Simulation summary

We ran r²SCAN on PdAu3In6 [P3m1] and found that its volume is 22.8 Å^3/atom.
We ran SevenNet-l3i5 (machine-learned potential) on tetragonal Co2NbV3 [P4/mmm, #123] and found that its volume is 13.1 Å^3/atom.
When orthorhombic NbW5Ta6 [Immm, #71] is calculated with r²SCAN, the volume is 17.0 Å^3/atom.
When tetragonal InRu5Hf4 [P4/mmm, #123] is calculated with optB88-vdW, the volume is 17.0 Å^3/atom.